First-principles data

| formula | symmetry | case | theory | magnetic moment [μB per atom] |
|---|---|---|---|---|
| AlCu2Co2 (0 0 1) surface | I4/mmm | t_film = 14.6 Å | GGA-PBEsol | 0.30 |